DFT results

Within DFT (r2SCAN), monoclinic Zr8N7 [C2/m] is found to have a modulus of rigidity (G) of 134 GPa and a modulus of elasticity of 338 GPa. PdPb2 [I4/mcm] was studied in DFT (r2SCAN), where its modulus of rigidity (G) equals 20 GPa and its modulus of elasticity equals 54 GPa. monoclinic Bi7Cu16NbO32 [C2] was studied in r2SCAN+U, where its modulus of rigidity (G) equals 52 GPa and its modulus of elasticity equals 141 GPa. tetragonal La2Pd4GaGe3 [P4mm] was studied in DFT (r2SCAN), where its modulus of rigidity (G) equals 36 GPa and its modulus of elasticity equals 97 GPa. Within r2SCAN+U, triclinic Mn16Si15O45(CO3) [P1] is found to have a modulus of rigidity (G) of 44 GPa and a modulus of elasticity of 111 GPa. monoclinic CaV4O8 [Cm] was studied in r2SCAN+U, where its modulus of rigidity (G) equals 38 GPa and its modulus of elasticity equals 96 GPa. Within DFT (r2SCAN), orthorhombic LaZn3As3 [Pnma] is found to have a modulus of rigidity (G) of 40 GPa and a modulus of elasticity of 101 GPa. monoclinic Ti5Al2 [C2/m] was studied in DFT (r2SCAN), where its modulus of rigidity (G) equals 63 GPa and its modulus of elasticity equals 158 GPa. Within DFT (r2SCAN), orthorhombic ScFe2Si2 [Pbcm] is found to have a modulus of rigidity (G) of 114 GPa and a modulus of elasticity of 272 GPa. monoclinic ZnRhB4C16N16 [C2/m] was studied in r2SCAN+rVV10, where its modulus of rigidity (G) equals 9 GPa and its modulus of elasticity equals 23 GPa. Within r2SCAN+rVV10, trigonal Ca3Cu2Zn2P4 [P-3m1] is found to have a modulus of rigidity (G) of 55 GPa and a modulus of elasticity of 135 GPa. Ca2Ga3Ge [Pmm2] was studied in r2SCAN+rVV10, where its modulus of rigidity (G) equals 45 GPa and its modulus of elasticity equals 106 GPa. Within DFT (r2SCAN), orthorhombic Zr3AlC [Cmcm] is found to have a modulus of rigidity (G) of 94 GPa and a modulus of elasticity of 229 GPa. Within DFT (r2SCAN), rhombohedral Cr2Rh2C [R-3m] is found to have a modulus of rigidity (G) of 145 GPa and a modulus of elasticity of 360 GPa. monoclinic Ba2GaSe4 [P21/c] was studied in r2SCAN+rVV10, where its modulus of rigidity (G) equals 17 GPa and its modulus of elasticity equals 43 GPa. cubic Ta3Al [Pm-3n] was studied in DFT (r2SCAN), where its modulus of rigidity (G) equals 38 GPa and its modulus of elasticity equals 107 GPa. orthorhombic Ti3IrN [Cmcm] was studied in DFT (r2SCAN), where its modulus of rigidity (G) equals 113 GPa and its modulus of elasticity equals 290 GPa. Within DFT (r2SCAN), orthorhombic RbIn3O5 [Pnma] is found to have a modulus of rigidity (G) of 35 GPa and a modulus of elasticity of 93 GPa. orthorhombic Ca2Rh4PtB4 [Fmmm] was studied in DFT (r2SCAN), where its modulus of rigidity (G) equals 92 GPa and its modulus of elasticity equals 235 GPa. Within DFT (r2SCAN), hexagonal Sc10As3Se3 [P-62m] is found to have a modulus of rigidity (G) of 54 GPa and a modulus of elasticity of 135 GPa. In the lab, AgI (wurtzite, P63mc) shows a shear modulus of 4.39 GPa (298 K, Hill average of measured single-crystal constants, ultrasonic pulse). In the lab, AgI (β, P63mc) shows a Young's modulus of 12 GPa. AgI [F-43m] was studied in r2SCAN+rVV10, where its modulus of rigidity (G) equals 4 GPa and its modulus of elasticity equals 12 GPa. Within r2SCAN+rVV10, monoclinic Hg2InBi5 [Cm] is found to have a modulus of rigidity (G) of 8 GPa and a modulus of elasticity of 22 GPa. Within r2SCAN+rVV10, double perovskite LiLa2ReO6 is found to have a modulus of rigidity (G) of 52 GPa and a modulus of elasticity of 136 GPa. Within DFT (r2SCAN), orthorhombic RbLiCeO3 [Cmcm] is found to have a modulus of rigidity (G) of 33 GPa and a modulus of elasticity of 83 GPa. Within DFT (r2SCAN), cubic Ta6RhAu [Pm-3] is found to have a modulus of rigidity (G) of 104 GPa and a modulus of elasticity of 271 GPa. cubic ordered Mg0.75Hg0.25O [Pm-3m] was studied in DFT (r2SCAN), where its modulus of rigidity (G) equals 68 GPa and its modulus of elasticity equals 179 GPa. Within DFT (r2SCAN), Na3Sc2Pb3 [P63/mcm] is found to have a modulus of rigidity (G) of 16 GPa and a modulus of elasticity of 42 GPa. When W2C (hexagonal) is measured, the Young's modulus is 428 GPa. Within DFT-PBEsol, zeta-Fe2N-type W2C is found to have a modulus of rigidity (G) of 180 GPa and a modulus of elasticity of 462 GPa. tetragonal Cu24CoSn4W3S32 [I-42m] was studied in DFT (r2SCAN), where its modulus of rigidity (G) equals 27 GPa and its modulus of elasticity equals 73 GPa. monoclinic Ti15ReSi16 [Cm] was studied in DFT (r2SCAN), where its modulus of rigidity (G) equals 103 GPa and its modulus of elasticity equals 254 GPa. orthorhombic LiNiSbO4 [Imma] was studied in r2SCAN+U, where its modulus of rigidity (G) equals 64 GPa and its modulus of elasticity equals 161 GPa. Within DFT (r2SCAN), hexagonal GdPtSn [P-62m] is found to have a modulus of rigidity (G) of 57 GPa and a modulus of elasticity of 146 GPa.